Task: estimate the GGA-PBEsol result for Pt substituting for Co in NbCoSn [I-4m2] (under -1.5% of biaxial strain in the (001) plane, 1 in 8).
Answer: cell length a 4.103 Å, length of lattice vector c 6.035 Å, mean distance between the dopant and its 8 nearest neighbours 2.639 Å and per-atom volume change ΔV/V0 1.438 %

Task: estimate the GGA-PBEsol result for CdHg5Te6 [P1, no. 1].
Answer: cell length a 4.511 Å, unit-cell parameter b 7.835 Å and length of lattice vector c 11.09 Å

Task: estimate the LDA result for a (110)-cut slab of AuLuSn (approx. thickness 7 Å, Zn instead of the outermost Au).
Answer: VBM depth below vacuum 4.3 eV

Q: What does r²SCAN+SOC give for the STe2Zr3(10-10) surface [R32, no. 155] (film 3.7 angstroms in thickness) (remark: doubtful: it includes the strain energy of another functional's geometry)?
A: The E_surf is 0.9 J m⁻².

Task: estimate the GGA-PBEsol result for the FeSTe(100) surface [Pmn2_1, no. 31] (film 9.0 angstroms in thickness) (remark: doubtful).
Answer: E_surf 1.2 J m⁻²

Q: What does GFN1-xTB (tight binding) give for Al substituting for Si (next to 2 C) in CSi3 [P-4m2] (1 in 24)?
A: The density of states within about 0.4 eV of the Fermi energy is 0.189 states/eV per atom.

Q: What does GGA-PBEsol give for the SSbTeV2(010) surface [P2_1/m, no. 11] (film 8.3 angstroms in thickness)?
A: The calculated band gap is 0.0 eV.

Task: estimate the r²SCAN result for Ge substituting for P in LiZnPS4 [I-4] (1 in 5).
Answer: net spin magnetic moment per cell 0.928 Bohr magnetons and highest spin magnetic moment among all atomic sites 0.085 Bohr magnetons